DFT results

[optB88-vdW//r2SCAN+rVV10] methylated amorphous SiO2 with 2.8 × 10¹⁴ Si-CH3/cm² and 1.4 × 10¹⁴ OH/cm² (SiOCH model), (1-ethyl-1,4-cyclohexadiene)(ethylbenzene)ruthenium adsorbed on a full inhibitor layer of (dimethylamino)trimethylsilane (bound by SiMe3(NMe2) + H* → SiC3H9* + C2H7N; 0.7 per nm²), 1.45 nm² supercell (remark: not checked against measurements; crowded by its periodic images; one patch of a glass that a learned potential made; the slab may have a lower form): molecular adsorption energy (negative if bound) = -1.10 eV
[r2SCAN+rVV10] clean (111) surface of copper, RuO4 adsorbed on a full inhibitor layer of 1,2,4-triazole (bound by triazole → C2H2N3* + ½ H2; 5.4 per nm²), less one molecule per cell,, 1.48 nm² supercell (remark: not checked against measurements; the inhibitors move aside, over an unknown barrier): molecular adsorption energy (negative if bound) = -3.45 eV
[r2SCAN+rVV10] amorphous Al2O3 with 7.2 OH/nm², H2 adsorbed on a full inhibitor layer of bis(dimethylamino)dimethylsilane (bound by SiMe2(NMe2)2 + H* → SiC4H12N* + C2H7N; 1.8 per nm²), 1.11 nm² supercell (remark: this method missed its lab check on layers' densities and losses; one patch of a glass that a learned potential made; the slab has a lower form): molecular adsorption energy (negative if bound) = -0.11 eV
[rev-vdW-DF2//r2SCAN+rVV10] hydroxylated (-111) surface of monoclinic ZrO2, with 4.5 bridging OH groups per nm², HfCl4 adsorbed on a full inhibitor layer of butanal (bound by butanal + H* → C4H9O*; 3.0 per nm²), 1.33 nm² supercell (remark: not checked against measurements): molecular adsorption energy (negative if bound) = -1.15 eV